Simulation summary

transition-state theory on rev-vdW-DF2//r2SCAN+rVV10 run on clean (0001) facet of Ru, reaction Ru(tmm)(CO)3 → C7H5O3Ru* + H* (by C-H scission; Ru(tmm)(CO)3 = tricarbonyl(trimethylenemethane)ruthenium) at a full inhibitor layer of butylphosphonic acid (bound by BuPO3H2 → PC4H10O3* + ½ H2; 5.7 per nm²), less one molecule per cell,, surface cell area 1.57 nm², p = 10 Pa (remark: not checked against measurements; from a constrained structure, not a true saddle; the reference layer relaxed to a lower form; the top may be a constrained point on the way into the layer; with estimated vibrations) finished: activation energy for reaction out of the adsorbed state from the Arrhenius equation at 250 °C = 2.24 eV, log10 k_fwd (k_fwd in s⁻¹, adsorbed reactant) at 250 °C = -9.1, log10(k_−1/s⁻¹) for the reverse step at 250 °C = 5.1, log10 of the reaction probability at 250 °C = -24.3
PBEsol ΔSCF on r2SCAN+rVV10 geometries run on clean MgO(100) surface, N atom (bonded to 2 C and Hf, and to Mg of the surface; N-C 1.46 Å, N-Hf 2.15 Å, N-surface Mg 2.29 Å; one of 2 alike) of intact adsorbed Hf(NMe2)4, at a coverage of 0.71/nm² (remark: its lab check passed, but had no case like this) finished: E_B(N 1s) (adsorbate-free surface E_vac = 0, calibrated to one experimental line) = 402.52 eV
DD-RSH-CAM run on monoclinic HfZrO4 in P2_1, Ta_Zr defect, chemically ordered alloy (remark: this method missed its lab check) finished: most positive stable charge state = 1 e, lowest stable charge state = -1 e
r2SCAN+rVV10 run on anatase TiO2 with 1 Sc for Ti and 1 Ta for Ti in 16 formula units, lowest arrangement found, stress-free, space group Pmm2 (remark: not checked against measurements) finished: calculated bandgap energy = 2.6 eV
optB88-vdW//r2SCAN+rVV10 run on native oxide of molybdenum, modeled as amorphous MoO3 with 4.1 OH per nm², reaction C3H9Si* + H2O → C3H10OSi + H* at a full inhibitor layer of (dimethylamino)trimethylsilane (bound by SiMe3(NMe2) + H* → SiC3H9* + C2H7N; 2.7 per nm²), surface cell area 1.46 nm² (remark: r2SCAN+rVV10 missed its lab check on layers' densities and losses; an approximate top, which may be no true saddle; one patch of a glass that a learned potential made) finished: activation energy E_a referenced to the adsorbed state = 1.26 eV, E_TS − E(separated reactants) = 0.85 eV
r2SCAN ΔSCF on r2SCAN+rVV10 geometries run on silanol-terminated SiO2 (α-cristobalite, (101) face) with 4.9 single ≡Si–OH sites per nm², C atom (in C8H19N2OW; bonded to 3 H and C; one of 6 alike) of the adsorbed product of the step O-W(NtBu)2(NMe2)* + H2O → O-W(NtBu)2(OH)* + HNMe2 (earlier: W(NtBu)2(NMe2)2 binds at O-H and loses NMe2 as HNMe2), at a coverage of 0.61/nm² (remark: not checked against measurements; the product may have lower forms) finished: core-level C 1s binding-energy shift (relative to C bonded to 3 H and C in gaseous W(NtBu)2(NMe2)2) = 0.07 eV, initial-state part of the C 1s shift (relative to C bonded to 3 H and C in gaseous W(NtBu)2(NMe2)2) = 0.47 eV, final-state (screening) part of the C 1s shift (relative to C bonded to 3 H and C in gaseous W(NtBu)2(NMe2)2) = -0.40 eV
scalar-relativistic r2SCAN run on pair of neutral Na and P atoms in vacuum, lowest-energy state found, with respect to the isolated atoms (remark: not checked against measurements) finished: interaction energy ΔE_int at 0.8 Å = 96.99 eV, interaction energy ΔE_int at 0.9 Å = 61.05 eV, interaction energy ΔE_int at 1 Å = 40.13 eV, interaction energy ΔE_int at 1.1 Å = 27.41 eV, interaction energy ΔE_int at 1.2 Å = 19.33 eV, interaction energy ΔE_int at 1.3 Å = 13.97 eV
r2SCAN on HSE06 geometries run on polar orthorhombic HfO2 in Pca2_1, H_i defect, charge 0, spin 1/2, about C1 symmetry, nucleus: Hf with 7 O at 2.08 to 2.25 Å and 1 H at 2.54 Å, 2.54 Å from the atom with the most spin (remark: this charge is never the stable one; the electron may be partly the host's own) finished: spin density integrated over the atom's Voronoi cell = 0.179 electrons
r2SCAN+rVV10 run on Hf0.5Zr0.5O2 (Pca2₁) doped with Ti at 6.25% of the cation sublattice, in-plane lattice fixed to the polar phase's (001) plane at +2% biaxial strain, most stable orientation of this phase, one Hf15Zr15Ti2O64 special quasirandom structure finished: average QTAIM atomic charge of Ti = 2.36 e, average QTAIM atomic charge of Hf = 2.73 e, average QTAIM atomic charge of Zr = 2.69 e, average QTAIM atomic charge of O = -1.34 e
HISS run on N occupying the oxygen site in amorphous 3:2:1 In-Ga-Zn oxide, fourfold O site in the pristine host with Ga at 2.00 Å and In at 2.15, 2.17 and 2.23 Å, E_F = E_C, ½N2 and ½O2 as references (remark: a learned potential made the glass; not checked against measurements, and a related check on crystals missed; a single hole may be bound too weakly; one site in one model) finished: defect formation energy, q = 0 = 5.25 eV
r2SCAN+rVV10 run on CoCp(CO)2 adsorbed on bare Ti(0001), coverage 0.84 per nm², intact (remark: partly dissociated, with a bond stretched by over 18%; may include a change of the slab's magnetic state; the slab's magnetism is unchecked; the slab's magnetism is probably much exaggerated) finished: ΔΦ = -0.43 eV, adsorbate magnetic moment, Hirshfeld spin analysis, magnitude = 0.25 Bohr magnetons
r2SCAN+rVV10//rev-vdW-DF2 run on cyclo[C(CHCH)CHCHCHCH]* + * → cyclo[C(CHC)CHCHCHCH]* + H* over Ni(111) (remark: not checked against measurements) finished: energy change of the surface reaction, each species adsorbed on its own = 0.05 eV